{"formula": "TiGeO4", "sg": "Pmma, No. 51", "case": "superlattice period 2 + 2", "xc": "PBEsol", "mean bond length at the Ti site for 6-fold coordination [angstrom]": 1.947}
{"formula": "V2WTiO8", "sg": "P2, No. 3", "case": "superlattice period 1 + 1", "xc": "r2SCAN", "mean bond length at the Ti site for 6-fold coordination [angstrom]": 1.985, "mean bond length at the W site for 6-fold coordination [angstrom]": 1.937}